r2SCAN+rVV10 predicts that Sn(NMe2)4 adsorbed on Si0.5Ge0.5(100), with OH on each dimer's Si and H on its Ge, on alternate sides of the row (0.82 intact molecules per nm²) (remark: not checked against measurements; one random arrangement of the alloy; at best metastable, as a reacted form is lower in r2SCAN+rVV10) has an adsorption energy (negative if bound) of -1.20 eV.
LAK on r2SCAN geometries predicts that an O atom (bonded to 2 Ga and 1 Zn; 1.95 Å from the defect) at an O vacancy holding two H (charge +2; as one H on metal and a hydroxyl; the missing O was bonded to 2 In and 1 Ga; nearest metals Ga at 1.8 Å, In at 2.4 Å, Zn at 2.9 Å, In at 3.0 Å and In at 3.7 Å) in amorphous InGaZnO4 (cooled at 270 K/ps) (remark: such values missed their lab check; a learned potential made the glass; the sign means little, as η is near 1) has a quadrupole coupling C_Q of ¹⁷O of 3.04 MHz.
ωB97M-V//r2SCAN+rVV10 gives the reaction NH2* + HexSH → C6H13S* + NH3 (HexSH = hexanethiol) on amorphous Si₃N₄ surface with 4.3 NH₂ nm⁻² and 4.3 NH nm⁻² (in-plane cell area 1.16 nm²) (remark: not checked against measurements; its edge-sharing tetrahedra may be unusually reactive; one patch of a glass that a learned potential made; the slab has a lower form) a reaction energy (from the separated reactants to the separated products) of -0.42 eV.
rev-vdW-DF2 gives atomic P overlayer on the Al-Ir co-terminated (110) face of IrAl (slab cell with a surface area of 1.02 nm²) a work function (7.8 per nm²) of 5.10 eV, a mean Bader charge per adsorbate (7.8 per nm²) of -0.25 e, a work function (9.8 per nm²) of 5.02 eV, a mean Bader charge per adsorbate (9.8 per nm²) of -0.14 e, a work function (11.7 per nm²) of 4.78 eV and a mean Bader charge per adsorbate (11.7 per nm²) of -0.18 e.
ωB97M-V//ωB97X-D3(BJ) predicts that the gas-phase ion-pair formation e⁻ + Ni(MeCp)(allyl) → Ni(allyl)⁺ + MeCp⁻ + e⁻ (remark: not checked against measurements) has a thermochemical threshold energy at 0 K of 8.82 eV.
r2SCAN+rVV10 gives (Ba, H) co-doped rutile TiO₂ (1 Ti-site Ba and 2 interstitial H in 16 f.u.) (lowest-energy configuration found, zero stress, space group P1) (remark: not checked against measurements; the rutile cell is partly reconstructed; the rutile cell can't hold a distortion that may lower it) a share of O in the valence band edge of 0.94, a share of Ti in the conduction band edge of 0.94 and a share of O in the conduction band edge of 0.06.
rev-vdW-DF2//r2SCAN+rVV10 predicts that the InP(110) surface carrying 2.7 adsorbed chlorine atoms per nm², with no adsorbates beforehand (1.47 nm² slab cell) (remark: a rebuilt layer, which a real surface needn't reach; r2SCAN+rVV10 missed its lab check on level shifts) has a shift of the vacuum level from the unmodified surface (against the potential deep in the slab) of 0.71 eV.
transition-state theory on ωB97M-V//r2SCAN+rVV10 gives the reaction [C4H9O3P]H* + HfI4 → [C4H9O3P]HfI3* + HI at a full inhibitor layer of butylphosphonic acid (bound by BuPO3H2 + OH* → PC4H10O3* + H2O; 3.3 per nm²), less one molecule per cell, on amorphous HfO₂ with 6.7 OH/nm² (1.19 nm² supercell, gas pressure 10 Pa) (remark: not checked against measurements; one patch of a glass that a learned potential made; with estimated vibrations) a log10 of the net rate per site in s⁻¹, ignoring competing reactions (150 °C) of 1.5, a log10 of the net rate per site in s⁻¹, ignoring competing reactions (250 °C) of 3.5 and a log10 of the net rate per site in s⁻¹, ignoring competing reactions (350 °C) of 3.9.
B2GP-PLYP-D3(BJ)//ωB97X-D3(BJ) predicts that the gas-phase dissociative electron attachment e⁻ + 4-FC6H4NH2 → C6H4F (SMILES Fc1cc[c]cc1) + NH2⁻ (parent molecule: 4-fluoroaniline) (remark: not checked against measurements) has a thermochemical threshold energy at 0 K of 3.76 eV.
ωB97X-D3(BJ) predicts that gaseous HC3N⁻ (doublet, anion of: cyanoacetylene) has a zero-point energy of 0.657 eV, a lowest harmonic wavenumber of 170 cm-1 and a highest harmonic wavenumber of 3022 cm-1.
CCSD(T)//PBE0-D3(BJ) predicts that the gas-phase reaction AlMe2Cl(OMe2) → AlMe2Cl + Me2O has a bond dissociation enthalpy at 298 K of 103.5 kJ/mol.
transition-state theory on ωB97M-V//r2SCAN+rVV10 with a CCSD(T) cluster correction predicts that the reaction O-H* + Si2H6 → O-SiH3* + SiH4 (first ligand exchange) on amorphous SiO₂ with 4.1 OH/nm² (in-plane supercell area 1.45 nm²) (remark: r2SCAN+rVV10 missed its lab check on barriers; one patch of a glass that a learned potential made) has a log10 of the rate constant of crossing the barrier in s⁻¹ (from the adsorbed state, 300 °C) of -6.0 and a log10 of the rate constant of crossing the barrier in s⁻¹ (from the adsorbed state, 400 °C) of -3.4.
B2GP-PLYP-D3(BJ)//ωB97X-D3(BJ) gives the gas-phase dissociative electron attachment e⁻ + Sb(OMe)2 → Sb(OMe) + OCH3⁻ (remark: not checked against measurements) a thermochemical threshold energy at 0 K of 1.38 eV.
rev-vdW-DF2 gives the band of the antisymmetric N-C stretch of CH3 bonded to N (mixed with the skeletal bend at Hf bonded to three N and O; 3 modes per cell) at the reacting site after the step O-H* + Hf(NMe2)4 → O-Hf(NMe2)3* + HNMe2 on Ge(100)-(2×1) surface made up of H–Ge–Ge–OH dimers with all OH groups on one side of the row (1.3 nm² per periodic cell) (remark: not checked against measurements; the product may have lower forms) an infrared intensity (per cell, field normal to the surface) of 53 km/mol.
HSE06 + Boltzmann transport with a constant mean free path gives CaCu5-type SrCu₅ (crystal structure from r2SCAN) (remark: the same calculation in r2SCAN missed its lab check) an apparent carrier density from the size of the mean Hall coefficient at 295 K of 5.29 ×10²² cm⁻³ and a Hall mobility at 295 K per nm of mean free path of 1.09 cm²/(V s).
PBE0-D3(BJ)//ωB97X-D3(BJ) gives ion-pair production in the gas phase (e + ClF₂ → ClF⁺ + F⁻ + e) (remark: not checked against measurements) a thermochemical threshold energy at 0 K of 10.18 eV.